DFT results

formula  space group  case  functional  result
Ir2SrB2  #70  biaxially strained by +1.5% in the (001) plane  DFT (LDA)  density of states within about 0.2 eV of the Fermi level 0.195 states/eV per atom
SnMn2Ge  #107  biaxially strained by +1% in the (001) plane  DFT-PBEsol  density of states within about 0.2 eV of the Fermi level 0.637 states/eV per atom; mean Fermi velocity 1.367 10⁵ m/s; energy relative to the unstrained cell 2.624 meV/atom; mean in-plane stress, positive in tension 2.668 GPa
Ni2Y2CGe2  #12  at 16 GPa  vdW-DF2  density of states within about 0.2 eV of the Fermi level 0.676 states/eV per atom
Ru2GdGeSi  #107  -  MVS  density of states within about 0.2 eV of the Fermi level 0.493 states/eV per atom; spin polarisation near the Fermi level -6.35 %; largest spin moment on one atom 6.820 μB